DFT results

Crystal	Space group	System	Functional	Remark	Result	lab value
ordered ZnS<sub>0.5</sub>Se<sub>0.5</sub>	P3m1	+3% (11-20) biaxial strain	r2SCAN	-	mean atomic volume 21.9 Å^3/atom	-
AlBNP	P-6m2	uniaxial strain ε = -1.5% along [11-20]	PBE+D3(BJ)	-	cell length a 3.158 angstrom; c 6.499 angstrom; mass density 2.474 g/cc; ⟨d<sub>NN</sub>⟩ 1.811 angstrom; shortest center-to-vertex distance in the P coordination polyhedron 1.810 angstrom; d<sub>max</sub> from P to its first coordination shell 1.822 angstrom	-
D022 VNi3	I4/mmm	-	PBEsol	-	mass density 8.756 g/cc; ⟨d<sub>NN</sub>⟩ 2.460 angstrom; cell length a 3.480 angstrom; c 7.112 angstrom; average nearest-neighbor distance at the 12-coordinate Ni site 2.479 angstrom	a = 3.542, c = 7.173 Å (D022)
Laves phase Bi<sub>2</sub>K	-	+1.2% (001) biaxial strain	r2SCAN	doubtful	electronic density of states near the Fermi level (within about 0.2 eV) 0.597 states/eV per atom	-